Computed values

r2SCAN predicts that MnSc3Se6 (manganese scandium selenide) in R-3 has an electron density of states mass of 3.8 m_e, an effective density of conduction states at 300 K of 1.8e+20 per cm³, a distance to the next conduction band of its spin of 0.00 eV, a distance to the conduction bottom of the other spin of 1.18 eV, a hole mass of 3.2 m_e and a hole density of states mass of 4.8 m_e.